Computed values

GGA-PBEsol gives Cd₃MgSTe₃ in P3m1, no. 156 a lowest zone-center optical phonon frequency (negative if imaginary) of 22.54 1/cm, an orientation-averaged phonon thermal conductivity at 300 K of 2.993 W/mK, an in-plane (⊥ c) lattice thermal conductivity at 300 K of 3.256 W/mK, a lattice thermal conductivity in the c direction at 300 K of 2.467 W/mK and an orientation-averaged phonon thermal conductivity at 300 K for isotopically pure material of 3.035 W/mK.
GGA-PBEsol gives Hg₃ZnSe₄ in R3m, no. 160 (-1% biaxial strain in the (11-20) plane) a strain energy per atom of 1.343 meV per atom and a half-trace of the in-plane stress tensor (compression negative) of -0.803 GPa.
vdW-DF2 predicts that LiMgH₃ in R3c, no. 161 has a calculated bandgap energy of 4.5 eV.
PBEsol+D3(BJ) gives Al8Ge in I4/mmm a N(E) within ~0.2 eV of E_F of 0.402 states/eV per atom.
rVV10 gives Ti₂SSeTe₂ in P3m1, no. 156 a volume of 25 Å³/atom.
PBEsol+D3(BJ) predicts that Na₂Li₂SnO₄ in C2/m, no. 12 (remark: doubtful) has a directionally averaged hole effective mass (harmonic mean) of 1.560 m_0.
HISS predicts that MoNi in P4/mmm, no. 123 (on the lattice of MoIr) (remark: doubtful: the cells may be in different spin or electronic states, so their differences needn't come from the stated change) has a N(E) within ~0.2 eV of E_F of 0.501 states/eV per atom.
HSE gives Ni2AgAl3 in Cmmm a lowest zone-center optical phonon frequency (negative if imaginary) of 67.89 1/cm.
rVV10 gives Ti3S2Se4 in P3m1 (+0.5% biaxial strain in the (0001) plane) a N(E) within ~0.2 eV of E_F of 0.289 states/eV per atom, a strain energy per atom of 0.430 meV per atom and a half-trace of the in-plane stress tensor (compression negative) of 0.628 GPa.
HSE predicts that Cd₃HgSSeTe₂ in Cm, no. 8 has a calculated bandgap energy of 1.0 eV.
GGA-PBEsol gives LiZrNO in P-6m2 a lowest zone-center optical phonon frequency (negative if imaginary) of 228.9 1/cm, a mean electronic dielectric constant ε_∞ of 5.706 and a zero-frequency electronic refractive index (directional average) of 2.389.
DFT-LDA predicts that In2AlBAs4 in Amm2 (+2.25% biaxial strain in the (001) plane) has a volume of 23 Å³/atom.
AM05 gives TiNi₂Si in P6₃/mmc, no. 194 a N(E) within ~0.2 eV of E_F of 0.653 states/eV per atom.
GAM predicts that Hg₂Cd₄SeTe₅ in P3m1, no. 156 has an elastic constant C44 of 10.57 GPa, a ν_H of 0.318, a polycrystalline P-wave velocity of 2.800 km/s, a polycrystalline shear wave velocity of 1.445 km/s and a Debye temperature (elastic) of 143.7 K.
Experimentally, KIO3 (P1) has an optical gap of 4.02 eV (single crystal, 298 K, optical absorption edge). HLE17 gives KIO₃ (potassium iodate) in Pmn2₁, no. 31 a calculated bandgap energy of 3.2 eV.
r²SCAN gives CsYS₂O₈ in P3̄m1, no. 164 a total (electronic + ionic) dielectric constant of 6.